Calculations on Mg_Hf-N_O in HZO (space group Pc, #7) (polar o-phase, alternating Hf/Zr (001) layers, q = -1, 3-coordinate O site, defect point group C1) with r²SCAN yield a N-O bond distance at the defect site of 1.516 angstrom and a total magnetic moment (spin contribution) of 0 μB.